Computed values

formula; system; method; remark; result
substitutional Cl at the O site in amorphous InGaZnO4; O site with Ga–O = 1.86 Å, Zn–O = 1.97 Å and In–O = 2.21 Å before defect formation; HISS; "a learned potential made the glass; not checked against measurements; one site in one model; one of its charges may have a lower form; includes a lasting rearrangement of the glass"; transition level below conduction band (+1/-1) -0.81 eV
non-crystalline In–Ga–Zn oxide with [In]:[Ga]:[Zn] = 10:1:1; "In atom (bonded to 6 O; 3.79 Å from the defect) at an O vacancy holding two H (charge 0; as two H on metals; the missing O was bonded to 3 In and 1 Ga; nearest metals Ga at 1.8 Å, In at 2.3 Å, In at 2.4 Å, In at 2.5 Å and In at 3.6 Å)"; LAK on r²SCAN geometries; "such values missed their lab check, which had only other elements; a learned potential made the glass; includes a lasting rearrangement of the glass"; quadrupole coupling C_Q of ¹¹⁵In 232 MHz
Ru/Cu(2 ML)/Rh(111) (single adatom, pseudomorphic film); -; transition-state theory on r²SCAN+rVV10; "not checked against measurements; the program warned about an electronic state; the slab's magnetism may be an artefact; the added element's arrangement is assumed; the prefactor is assumed, and may be tenfold off"; "rate per path of exchange with a surface atom (25 °C) 850000 s⁻¹; rate per path of exchange with a surface atom (100 °C) 2.6e+07 s⁻¹; rate per path of exchange with a surface atom (250 °C) 1.3e+09 s⁻¹; rate per path of exchange with a surface atom (400 °C) 1.3e+10 s⁻¹"
a-SiO2 terminated by OSi(CH3)3 (2.1 nm⁻²) and OH (2.1 nm⁻²); "O atom (in C2H4O; bonded to C, and to Si of the surface) of reacted MeCHO (turned into C3H7O (with CH3 from the slab, on Si)), surface concentration Γ = 0.69 nm⁻²"; r²SCAN on r²SCAN+rVV10 geometries; "one small patch, and a learned potential made the glass; the surface is metastable, as it has a lower form; other products may be lower"; "Bader charge of O (ground state) -1.40 e; Bader charge of O (with the core hole, counting its charge) -0.80 e; adsorbate's gain of Bader electrons with the core hole (which overstates the charge transfer) 0.33"
atomic Re on a single HfS2 sheet (1T polytype, isolated adatom); no reaction with the surface; rev-vdW-DF2; the same calculation in r2SCAN+rVV10 missed its lab check; binding energy against the free atom (positive if bound) 4.28 eV
gaseous Mn(OH)(acac)⁻; quintet, anion of: (acetylacetonato)(hydroxo)manganese; ωB97X-D3(BJ); -; "shortest Mn-O distance (center to ligand) 1.937 Å; longest Mn-O distance (center to ligand) 1.964 Å; smallest O-Mn-O angle 99 degrees; largest O-Mn-O angle 133 degrees"
gas-phase CH3CH2I activation by Pt(CH2CHCH2)2 through oxidative addition to yield Pt(CH2CHCH2)2(C2H5)I; -; ωB97M-V//ωB97X-D3(BJ); -; "Eckart tunneling factor at the highest transition state (100 °C) 1; Eckart tunneling factor at the highest transition state (200 °C) 1; Eckart tunneling factor at the highest transition state (300 °C) 1; Eckart tunneling factor at the highest transition state (400 °C) 1"
non-crystalline In–Ga–Zn oxide with [In]:[Ga]:[Zn] = 1:4:1; O atom (bonded to 2 Ga and 1 Zn at 1.86 to 2.00 Å), quenched structure 6, no defects; r2SCAN; "such values missed their lab check; a learned potential made the glass"; "quadrupole coupling C_Q of ¹⁷O 4.98 MHz; field-gradient asymmetry η 0.66"